Simulation summary

Ge DB (back bonds: 2 Ge, 1 O) + F near the GeO2/Ge(001) interface, 0.8 Å from interface 1 on the Ge side / r2SCAN (remark: one site in one model; shallow levels aren't counted; a lower structure may be missing) / stable charge state throughout the Ge band gap 0.00 e
Si dangling bond (backed by two O and one Ge) with P in place of the Si near the interface of SiO2 on Ge(001), 1.1 Å into the a-SiO2 from interface 2 / HISS (remark: one site in one model; shallow levels aren't counted) / stable charge state throughout the Ge band gap 0.00 e